With GGA-PBEsol, we obtain for La2RuAlO6 [I4/m] a calculated bandgap of 0.0 eV.
With MACE-MPA-0 (machine-learned potential), we obtain for Li2ZnO4 [I41/amd] (remark: doubtful; without LO-TO splitting) an ω_max(Γ) of 497 1/cm.
Calculations on Nb7Co6 [R-3m] ((0001) in-plane biaxial strain of +4.5%) with PET-MAD-S 1.6 (machine-learned potential) yield a total energy per atom referenced to zero strain of 55.75 meV atom⁻¹ and a ⟨σ∥⟩ (tension positive) of 13.60 GPa.
Calculations on a sheet of HfS2 (+2% uniaxial strain along a shortest lattice vector) with GGA-PBEsol yield an EA of 5.2 eV.
Calculations on YRh2Si2 [I4/mmm] (pressurized to 6 GPa) with r²SCAN yield a density of states N(E) averaged over approximately EF ± 0.2 eV of 0.387 states/eV per atom.
With HSE06@PBE, we obtain for ordered GaSe0.5S0.5 [P-6m2] (-0.8% strain applied along the [11-20] axis) a calculated bandgap of 1.8 eV.
With mBJ, we obtain for ordered Cd0.75Zn0.25S0.5Se0.5 [P3m1] a me* of 0.22 m_e.
With GGA-PBEsol, we obtain for Al4PAs2Sb [Cm] (remark: doubtful) a static dielectric constant κ of 12.
Calculations on HfWN2 [P-6m2] with GGA-PBEsol yield a heat of formation of -1.0 eV/atom.
Calculations on GaAl2SbAs2 [I-4m2] (pressurized to 6 GPa) with LDA yield an atomic volume of 23 Å3/atom.
Calculations on HfSn3O8 [C2/m] ((001) in-plane biaxial strain of +1.6%) with GGA-PBEsol yield a longest Hf bond length in the first coordination shell of 2.084 Å and a lattice strain Δd/d0 of the (001) planes of -2.060 %.
Calculations on Hf3Zr2TiN6 [C2/m] (+1.2% strain applied along the [001] axis) with GGA-PBEsol yield a density of states N(E) averaged over approximately EF ± 0.4 eV of 0.335 states/eV per atom, a total energy per atom referenced to zero strain of 1.487 meV atom⁻¹ and a uniaxial normal stress (compression negative) of 4.087 GPa.
Calculations on ZrSnTe4 [P2/m] with PBE+D3(BJ) yield a mean Te-site bond distance (CN = 3) of 2.941 Å.
With GGA-PBEsol, we obtain for Ba2TiPbO6 [P4mm] a static dielectric constant κ of 34.
Calculations on Mn3Co3AsP2 [P-6] with GGA-PBEsol yield an atomic volume of 11 Å3/atom.
With HSEsol, we obtain for a two-dimensional crystal of Hf4ZrSnS12 an EA of 5.5 eV.